r2SCAN predicts that the (110) face of BiAuSrSe3 [P21/m, no. 11] (10.8 Å film) has a surface energy σ of 0.59 J/m^2.
PBEsol gives a neutral Ta-on-Ru antisite defect (Ta_Ru) in Ru3TaB [Pm-3m, no. 221] (35-atom cell) a N(E) within ~0.4 eV of EF of 0.427 states/eV per atom.
r2SCAN predicts that Na4Rb2Cs2Se3S [I4mm, no. 107] has an E_form of -1.30 eV/atom.
r2SCAN gives InAl5P4Sb2 [P1] a computed maximum bandgap in the neighbourhood of the Fermi energy of 0.935 eV and a computed energy gap between occupied and unoccupied states of 0.935 eV.
PBEsol gives the (10-10) face of InPtSr [P-62m, no. 189] (13.1 Å film) (remark: doubtful) a N(E) within ~0.2 eV of EF of 0.546 states/eV per atom.
vdW-DF-cx predicts that the (110) face of TiZr2Hf2N5 [I4mm, no. 107] (6.7 Å film) (remark: doubtful: it includes the strain energy of another functional's geometry) has a surface energy σ of 1.86 J/m^2.
r2SCAN gives PrKTe2 [R-3m, no. 166] a N(E) within ~0.2 eV of EF of 1.038 states/eV per atom, an average Fermi velocity of 0.802 10⁵ m/s, a spin polarisation near the Fermi level of 99.98 % and a max. atomic spin moment ms of 2.168 μB.
MACE-MPA-0+D3(BJ) (machine-learned potential) predicts that a neutral P self-interstitial (P_i) in AlGaIn2P4 [Pm, no. 6] (32-atom cell, from the pure elements) has a formation energy of 2.35 eV.
r2SCAN+SOC predicts that the (010) face of AlAg2 [P21/m, no. 11] (8.9 Å film) has a N(E) within ~0.2 eV of EF of 0.291 states/eV per atom.
MACE-MPA-0 (machine-learned potential) gives a substitutional Li impurity at the Cu site (Li_Cu) in Al3CuPt4Sr2 [P-4m2, no. 115] (1 in 4) a substitutional energy of -0.58 eV.
r2SCAN+D3(BJ) predicts that a neutral Cd vacancy (site 1 of 2) in MgCd2Zn3Te6 [Cm] (36-atom cell) (remark: doubtful: the moment doesn't fit the electron count, so bands are partly filled on this k-mesh) has a net spin magnetic moment per cell of 0.750 μB and a max. atomic spin moment ms of 0.102 μB.
HSE06 predicts that NaSO2Br [P21/m] (remark: doubtful: it includes the strain energy of another functional's geometry) has an E_form of -1.27 eV/atom.
HSE06 gives a neutral P vacancy (V_P) in Ca3Sr3As4P2 [P-62m, no. 189] (36-atom cell) a computed maximum bandgap in the neighbourhood of the Fermi energy of 0.397 eV, a computed energy gap between occupied and unoccupied states of 0.397 eV, a net spin magnetic moment per cell of 1 μB and a max. atomic spin moment ms of 0.056 μB.
r2SCAN+D4+SOC gives P substituting for Te (site 1 of 6) in MgCd3Hg2Te6 [P1] (1 in 12) (remark: doubtful: it includes the strain energy of another functional's geometry) a substitutional energy of 1.49 eV.
r2SCAN+D3(BJ) predicts that Mo3TaSe6Te2 [Cm, no. 8] has an average bond length from Se to its 3 closest atoms of 2.545 angstrom.
r2SCAN+SOC predicts that a substitutional W impurity at the Nb site (W_Nb) in Nb4BSi [P4/mcc, no. 124] (1 in 16) (remark: doubtful: the cells may differ in a second way, such as a distortion that only some of them made, so their differences needn't come from the stated change) has a substitutional energy of 0.46 eV.
r2SCAN predicts that a substitutional In impurity at the Zn site (In_Zn) (4-fold site) in AlZn3Ca [I4mm, no. 107] (1 in 15) has an a of 4.227 angstrom, a unit-cell parameter c of 10.87 angstrom, an average nearest-neighbor distance at the 4-coordinate dopant site of 2.691 angstrom and a volumetric strain based on volume per atom of 2.014 %.
optB88-vdW gives Cu4Pt2Co [P1, no. 1] (remark: doubtful: it includes the strain energy of another functional's geometry) an E_form of -0.02 eV/atom.
SOGGA gives the (100) surface of In4SbTe3 [I4/mmm] (15.3 Å film) a computed energy gap of 0.00 eV.
HSE06 gives the (010) face of InTeS [Cmcm, no. 63] (13.8 Å film) a WF of 6.33 eV.
r2SCAN gives the (010) surface of TiTaMo3 [Fmm2] (9.1 Å film) a WF of 4.65 eV.
TASK predicts that the (010) face of SnPbSTe [P21/m, no. 11] (4.3 Å film) has an electron affinity (EA) of 2.69 eV.
HSE06 predicts that Cu4Ag2O7F [P1, no. 1] (close pair) (remark: doubtful: it includes the strain energy of another functional's geometry) has an energy of the pair relative to the two isolated defects of -0.227 eV.
r2SCAN gives a substitutional Mo impurity at the Mg site (Mo_Mg) in hexagonal magnesium diboride (1 in 8) a N(E) within ~0.4 eV of EF of 0.295 states/eV per atom.